First-principles data

Task: estimate the HSE12 result for a (11-20) slab of Ti2RhC in R-3m (thickness t = 4.4 Å) (remark: doubtful: it includes the strain energy of another functional's geometry).
Answer: surface energy per unit area 2.74 J/m^2